Calculated properties

HSE06 run on Ga₂Al₂As₃Sb (P3m1) (remark: without LO-TO splitting) finished: ω_max(Γ) = 367 1/cm
PBEsol run on ScHfAu₄Si₂ (Amm2) (remark: without LO-TO splitting) finished: ω_max(Γ) = 315 1/cm
PET-OMat-S (machine-learned potential) run on Nb₃VMoC₅ (Cm) (remark: without LO-TO splitting) finished: ω_max(Γ) = 652 1/cm
SevenNet-l3i5 (machine-learned potential) run on IrNiCoCu (P3m1) (remark: without LO-TO splitting) finished: ω_max(Γ) = 382 1/cm
Stillinger-Weber (force field) run on Hg₂Zn₅Te₇ (I4̄m2) (remark: without LO-TO splitting) finished: ω_max(Γ) = 276 1/cm
PET-OMat-S (machine-learned potential) run on TaPtSi (F4̄3m) (remark: without LO-TO splitting) finished: ω_max(Γ) = 237 1/cm
PET-OMat-S (machine-learned potential) run on Ir₃Zn₂ (R3̄m) (remark: without LO-TO splitting) finished: ω_max(Γ) = 233 1/cm
PET-OMat-S (machine-learned potential) run on YTiTaO6 (P42nm) (remark: without LO-TO splitting) finished: ω_max(Γ) = 789 1/cm
PBEsol run on ZrNbMo2Si2 (Pmn21) (remark: without LO-TO splitting) finished: ω_max(Γ) = 440 1/cm
PET-MAD-S 1.6+D3(BJ) (machine-learned potential) run on RbTlSc₂S₄ (P6̄m2) (remark: without LO-TO splitting) finished: ω_max(Γ) = 370 1/cm
PBEsol run on In₂GaAlSb₄ (Amm2), biaxial ε_∥ = +1%, (001) plane (remark: without LO-TO splitting) finished: ω_max(Γ) = 294 1/cm
PBEsol run on TaCo₂ (Fd3̄m) (remark: without LO-TO splitting) finished: ω_max(Γ) = 376 1/cm
PBEsol run on Li₂O₈IBr (I4̄m2) (remark: without LO-TO splitting) finished: ω_max(Γ) = 866 1/cm
PET-OMat-S (machine-learned potential) run on Y₃SiN (Pm3̄m) (remark: without LO-TO splitting) finished: ω_max(Γ) = 456 1/cm
PET-OMat-S+D3(BJ) (machine-learned potential) run on C₂₈H₂₀N₂O₄ (C2/c), pressurized to 1.5 GPa (remark: without LO-TO splitting) finished: ω_max(Γ) = 3203 1/cm
PBEsol run on Y8C2BiAs3 (Amm2) (remark: without LO-TO splitting) finished: ω_max(Γ) = 565 1/cm
PET-OMat-S (machine-learned potential) run on Ta₇Ni (I4/mmm) (remark: without LO-TO splitting) finished: ω_max(Γ) = 174 1/cm
LDA run on Fe₂Al (P3̄m1) (remark: without LO-TO splitting) finished: ω_max(Γ) = 348 1/cm
SevenNet-0 (machine-learned potential) run on Hf2Rh (I4/mmm) (remark: without LO-TO splitting) finished: ω_max(Γ) = 131 1/cm
HSEsol run on NbMoC₂ (P6̄m2) (remark: without LO-TO splitting) finished: ω_max(Γ) = 748 1/cm
LDA run on TaCl₃Br (C2/m) (remark: without LO-TO splitting) finished: ω_max(Γ) = 376 1/cm
SevenNet-l3i5 (machine-learned potential) run on VMn₂Al₅ (I4/mmm) (remark: without LO-TO splitting) finished: ω_max(Γ) = 344 1/cm
PET-MAD-S 1.6 (machine-learned potential) run on Ga2Al2N3P (R3m) (remark: without LO-TO splitting) finished: ω_max(Γ) = 752 1/cm
PET-MAD-S 1.6 (machine-learned potential) run on ScWMo₄ (C2/m) (remark: without LO-TO splitting) finished: ω_max(Γ) = 283 1/cm
MACE-MPA-0 (machine-learned potential) run on Ni₄Cu₅Ru₃ (P3m1) (remark: without LO-TO splitting) finished: ω_max(Γ) = 226 1/cm
PET-OMat-S (machine-learned potential) run on AuCuSb (F4̄3m) (remark: without LO-TO splitting) finished: ω_max(Γ) = 138 1/cm
PBEsol run on Hf₂TiO (Cc) (remark: without LO-TO splitting) finished: ω_max(Γ) = 485 1/cm
MEAM (force field) run on Mn3Fe2Ni2 (R3m) (remark: without LO-TO splitting) finished: ω_max(Γ) = 253 1/cm
PBEsol run on KNaTa₂O₆ (Amm2), biaxial ε_∥ = +4.5%, (001) plane (remark: without LO-TO splitting) finished: ω_max(Γ) = 699 1/cm
PET-OMat-S (machine-learned potential) run on TaNbCo2Al4 (P-4m2) (remark: without LO-TO splitting) finished: ω_max(Γ) = 370 1/cm
MACE-MPA-0 (machine-learned potential) run on HfMoW₂O₁₀ (Cm) (remark: without LO-TO splitting) finished: ω_max(Γ) = 874 1/cm
r2SCAN+D3(BJ) run on C₉H₁₁NO₃ (P1) (remark: without LO-TO splitting) finished: ω_max(Γ) = 3408 1/cm